Ag$_{2}$SnS$_{2}$Se(100) [Cmc2$_{1}$], 12.2 Å film by HISS+SOC -> computed band gap 2.27 eV
Ca$_{3}$Ir$_{2}$Zn$_{3}$(001) [Cmcm], 7.4 Å film by DFT-HSE06 -> computed band gap 0.00 eV